First-principles data

- Co4S5 (space group No. 82): r²SCAN maximum local magnetic moment 2.00 μB, magnetization 0.00 T, modulus of the electron spin polarization P(EF) 0.0 %, lowest energy among non-FM spin configurations, referenced to FM -155.5 meV per magnetic atom
- BiCuCr2O6 (space group P1): r²SCAN maximum local magnetic moment 2.17 μB, magnetization 0.43 T, modulus of the electron spin polarization P(EF) 100 %
- Ti3Mn6ZnAl2 (space group No. 71): PBE maximum local magnetic moment 2.05 μB, magnetization 0.71 T, modulus of the electron spin polarization P(EF) 77 %, lowest energy among non-FM spin configurations, referenced to FM 49 meV per magnetic atom
- BaAuPb (space group No. 194): r²SCAN maximum local magnetic moment 0.13 μB, magnetization 0.07 T, modulus of the electron spin polarization P(EF) 43 %, lowest energy among non-FM spin configurations, referenced to FM 31 meV per magnetic atom
- CoCr3S6 (space group No. 148): r²SCAN maximum local magnetic moment 2.62 μB, magnetization 0.21 T, lowest energy among non-FM spin configurations, referenced to FM -22 meV per magnetic atom
- Fe5RhN4 (space group No. 115): r²SCAN maximum local magnetic moment 3.03 μB, magnetization 0.38 T, modulus of the electron spin polarization P(EF) 30 %, lowest energy among non-FM spin configurations, referenced to FM -89 meV per magnetic atom
- UNb4N5 (space group No. 194): r²SCAN (remark: the magnetic order is undecided) maximum local magnetic moment 1.28 μB, magnetization 0.19 T, modulus of the electron spin polarization P(EF) 48 %, lowest energy among non-FM spin configurations, referenced to FM 0.0 meV per magnetic atom
- AgPtO3 (space group No. 227): r²SCAN maximum local magnetic moment 0.20 μB, magnetization 0.18 T, modulus of the electron spin polarization P(EF) 96 %, lowest energy among non-FM spin configurations, referenced to FM 12.3 meV per magnetic atom